First-principles data

AgSb2Te4 [No. 166] by r²SCAN+D4 -> net magnetic moment 0.00 μB/atom
DyPdAuSi2 [I-4m2], (213) surface by r2SCAN meta-GGA -> surface energy 1.43 J/m2
BaCoSiO4 [P63] by HSEsol -> calculated band gap 4.27 eV
Zn7Mg40BaN32 [No. 44] by r²SCANh -> volume 12.4 Å³/atom
Ge2BAs [No. 122] by r2SCAN meta-GGA -> formation energy 0.04 eV/atom
TaMgNdSrO6 [No. 7] by HSE06 hybrid DFT (remark: 4f levels left out) -> calculated least direct gap 5.96 eV, calculated band gap with spin-orbit coupling 5.85 eV
Rh7Sc [No. 225] by r2SCAN meta-GGA -> spin polarisation of the current, negative for the minority spin 0.00 %, lowest plasma frequency of any direction 6.86 eV, highest plasma frequency of any direction 6.86 eV, resistivity times mean free path 6.1 10⁻¹⁶ Ω m², resistivity times mean free path, along the best axis 6.1 10⁻¹⁶ Ω m², resistivity times mean free path, along the worst axis 6.1 10⁻¹⁶ Ω m²
(100)-oriented Ni2N surface [No. 123], non-spin-polarized by r2SCAN meta-GGA -> work function 5.14 eV
CaTeO3 [No. 4] by r2SCAN meta-GGA -> formation energy -2.12 eV/atom; vs expt.: CaTeO3 (phase not stated): formation enthalpy -1123 kJ/mol, or -2.328 eV/atom
NaReO4 [I41/a], (213) surface by r2SCAN meta-GGA -> surface energy 0.24 J/m2
(110)-oriented Ga2TiMg surface [No. 123] by r2SCAN meta-GGA -> work function 4.21 eV
TiOF [P42/m] by r2SCAN meta-GGA -> volume 11.4 Å³/atom
Cs3Ca2Br7 [I4/mmm] by r2SCAN meta-GGA -> bulk modulus 18 GPa
OsGa15Si8Te8 [C2] by r²SCAN+rVV10 -> volume 25.2 Å³/atom
BaTe2O6 [No. 63] by HSE06 with spin-orbit coupling where it matters, at 300 K -> density-of-states mass of the electrons in HSE06 1.15 mₑ
SnTi2CaO6 [No. 107] by r2SCAN meta-GGA -> density 4.56 g/cm³, cohesive energy 6.10 eV/atom